{"formula": "Sr2Zn3CdO6", "sg": "C2", "case": "keeping the Ba2Zn3CdO6 lattice", "xc": "SevenNet-l3i5 (machine-learned potential)", "wavenumber of the lowest-lying optical phonon at the Brillouin zone centre (negative if imaginary) [cm⁻¹]": -94.55}
{"formula": "AuInAg2", "sg": "P4/mmm", "xc": "HSE", "calculated band-gap energy [eV]": 0.00}
{"formula": "Zr3MnO", "sg": "Pm-3m", "case": "uniaxial strain ∥ [110]: -3%", "xc": "HSE", "remark": "without LO-TO splitting", "maximum zone-center phonon frequency (no LO-TO splitting) [cm⁻¹]": 544}
{"formula": "Ba2FeWO6", "sg": "Fm-3m", "xc": "DFT-LDA", "net magnetization [Bohr magnetons per atom]": 0.40}
{"formula": "Ba3Sr4O7", "sg": "Immm", "xc": "rigid-ion Morse (force field)", "volume [Å³/atom]": 18.6}
{"formula": "CdO", "sg": "I4/m", "case": "uniaxial strain ∥ [100]: +2.4%", "xc": "MS-B86bl", "calculated min. direct gap [eV]": 0.483, "expt.": "unstrained CdO (Fm-3m): smallest direct gap = 2.3 eV (approximate)"}
{"formula": "MgHg3Se4", "sg": "P-43m", "xc": "vdW-DF-C09", "remark": "doubtful: it includes the strain energy of another functional's geometry", "formation enthalpy [eV atom⁻¹]": -0.45}
{"formula": "Hf3MoSi2", "sg": "P2/m", "xc": "GGA-PBEsol", "volume [Å³/atom]": 17.0}
{"formula": "Y3AgAuIn", "sg": "I4/mmm", "xc": "optB86b-vdW", "remark": "doubtful: it includes the strain energy of another functional's geometry", "formation enthalpy [eV atom⁻¹]": -0.61}
{"formula": "Ag3Sb", "sg": "Pmmn", "case": "+2.25% biaxial strain in the (010) plane, other dimensions held", "xc": "r²SCAN", "remark": "without LO-TO splitting", "maximum zone-center phonon frequency (no LO-TO splitting) [cm⁻¹]": 126}
{"formula": "Ca2HgI4", "sg": "R-3m", "xc": "rVV10", "calculated band-gap energy [eV]": 2.95}
{"formula": "monoclinic Nb6C5", "xc": "GGA-PBEsol", "calculated band-gap energy [eV]": 0.00, "expt.": "Nb6C5 (phase not stated): band gap = 0 eV (a metal, no gap)"}